Computed values

formula, symmetry, system, theory, directionally averaged hole effective mass (harmonic mean) [m_0], strain energy per atom [meV per atom], shear stress [GPa]
In4AlP2Sb3, C2, +1.8% shear strain between [001] and [010], r2SCAN, 0.115, 1.129, 0.673